DFT results

Crystal; Space group; System; Method; Remark; Formation energy [eV]
NaBa₂Ni₃O₆; #69; neutral missing Ba atom (V_Ba) (10-fold site), supercell size: 24 atoms, reference: pure elements; HSE06 hybrid DFT; doubtful: it includes the strain energy of another functional's geometry; 7.6
LiHAlPO5; P-1; neutral Al vacancy (site 2 of 2), 36-atom cell, from the pure elements; MACE-MPA-0 (machine-learned potential); -; 12.6